DFT results

| Compound | Symmetry | Theory | Volume per atom [Å³/atom] |
|---|---|---|---|
| V₂SBrCl | P3̄m1 | r2SCAN+rVV10 | 20 |